According to r²SCAN+rVV10, SrGeSe2 (C2/c) has an elastic constant (C11) of 58.9 GPa, an elastic constant (C12) of 39.2 GPa, an elastic constant (C13) of 10.6 GPa, an elastic constant (C22) of 49.8 GPa, an elastic constant (C23) of 6.0 GPa and an elastic constant (C33) of 106 GPa.
At the r2SCAN level, the barium yttrium bismuth oxide Ba$_{3}$YBi$_{2}$O$_{9}$ (P$\bar{3}$m1) shows an interband ε2 (0.5 eV) of 0.00, an interband ε2 (0.75 eV) of 0.00, an interband ε2 (1 eV) of 0.00, an interband ε2 (1.25 eV) of 0.02, an interband ε2 (1.5 eV) of 0.86 and an interband ε2 (2 eV) of 1.3.